{"formula": "cubic Mo3Ni3C", "sg": "Fd-3m, No. 227", "xc": "r²SCAN", "dω/dP of the highest-frequency phonon [cm-1/GPa]": 4.3, "mode Grüneisen parameter γ of the highest optical phonon": 2.02, "minimum mode Grüneisen parameter γ_min (ω ≥ 50 cm-1)": 0.9, "K [GPa]": 282}
{"formula": "ZnMnWO6", "sg": "P42nm", "case": "at 300 K", "xc": "r²SCAN+U", "cutoff frequency for 50% of the phonon heat transport in 100 nm grains [cm^-1]": 85, "cutoff frequency for 90% of the phonon heat transport in 100 nm grains [cm^-1]": 238}